Simulation summary

| Compound | Symmetry | Functional | L* value | a* value | Color parameter b* | C*ab |
|---|---|---|---|---|---|---|
| Ti8NiPd3 | P4/mmm, tetragonal | r2SCAN | 82 | -1 | 4 | 4 |
| YMg2Pd4In | R-3m, rhombohedral | r2SCAN | 80 | 3 | 15 | 16 |
| CaRhIrSn2 | P4/nmm | r2SCAN | 80 | 1 | 7 | 8 |
| YRh2Bi2 | Pmmn | r2SCAN | 77 | 2 | 5 | 5 |
| SrCa2YRh | P4/mmm | r2SCAN | 78 | 0.00 | 0.00 | 1 |
| Dy5Tl3 | I4/mcm, tetragonal | r2SCAN | 71 | 10 | 12 | 15 |
| CaYbC2Br | P-1 | r2SCAN | 52 | 9 | 15 | 18 |
| Ba21Al40 | P31m | r2SCAN | 79 | -1 | -1 | 1 |
| TaMoRh6 | P4/mmm | r2SCAN | 86 | -2 | 1 | 3 |
| La2MgAu3Zn4 | P-4m2, tetragonal | r2SCAN | 82 | -2 | 10 | 10 |
| Sc6Te2S | C2/m, monoclinic | r2SCAN | 74 | -1 | 8 | 8 |
| Ca12Bi4N3S | Im-3m, cubic | r²SCAN+rVV10 | 63 | -3 | -4 | 5 |
| MgPdSn | Pnma, orthorhombic | r2SCAN | 81 | 5 | 11 | 12 |
| CaCuBi | P6_3/mmc, hexagonal | r²SCAN+rVV10 | 81 | -4 | 3 | 5 |
| ThPa2Fe | Cmcm, orthorhombic | r2SCAN | 85 | 1 | 0.00 | 1 |
| AuIn4S3 | Pmmn, orthorhombic | r²SCAN+rVV10 | 67 | -1 | 0.00 | 1 |
| CaPd2Zn3 | Cmcm, orthorhombic | r2SCAN | 82 | 1 | 5 | 5 |
| LaZn2 | P-62m | r2SCAN | 86 | 0.00 | 2 | 2 |
| SrAu2Si2 | P4/nmm | r2SCAN | 76 | 4 | 3 | 5 |
| Ca2Ag2Al | Immm, orthorhombic | r2SCAN | 89 | 0.00 | 4 | 4 |
| Hf2GaN | R-3m, rhombohedral | r2SCAN | 79 | 2 | -1 | 3 |
| CaAg2SbS4 | I-4m2, tetragonal | r2SCAN | 61 | 1 | -6 | 7 |
| Ti2Pd5Cu | I4/mmm, tetragonal | r2SCAN | 84 | 0.00 | 3 | 3 |
| Mn2TiSn | Fm-3m | r2SCAN | 77 | 3 | 5 | 6 |